First-principles data

[r2SCAN+D3(BJ)] Ge2SSe3 (C2, #5) (remark: doubtful: it includes the strain energy of another functional's geometry): mixing enthalpy with respect to I-42d GeSe2 and I-42d GeS2 = 3.383 meV atom⁻¹